First-principles data

Within r²SCAN+rVV10, C<sub>7</sub>H<sub>6</sub>P<sub>2</sub> (space group P2<sub>1</sub>) (remark: doubtful: it includes the strain energy of another functional's geometry) is found to have a formation energy of 0.05 eV per atom.

Within HSE06, Al<sub>3</sub>InSbAs<sub>3</sub> (space group P3m1) is found to have a calculated minimum direct energy gap of 1.048 eV.

Within SevenNet-l3i5+D3(BJ) (machine-learned potential), C<sub>26</sub>H<sub>17</sub>I<sub>2</sub>NO<sub>4</sub> (space group P-1) is found to have a formation energy of -0.15 eV per atom.

Within r2SCAN, GaFe<sub>2</sub>La (space group P6<sub>3</sub>/mmc) (constrained to the LaFe<sub>2</sub>Si lattice) is found to have an electronic density of states near the Fermi level (within about 0.2 eV) of 0.528 states/eV per atom, a spin polarisation in the vicinity of the Fermi level of 29.95 %, a Voigt–Reuss–Hill shear modulus of 37.22 GPa, a Young's modulus E in the Hill approximation of 99.20 GPa, an elastic stiffness coefficient c<sub>11</sub> of 205.1 GPa and an elastic stiffness coefficient c<sub>12</sub> of 91.25 GPa.